Simulation summary

compound, symmetry, system, theory, result
rock-salt BaO, Fm-3m, element: O, r2SCAN-L, volume dependence of the average ¹⁷O NMR shielding 2.65 ppm per %; largest ¹⁷O CSA span 0 ppm
AlInSr, C2/m, -, the RPA on the bulk modulus (on r2SCAN's orbitals), B_RPA 46 GPa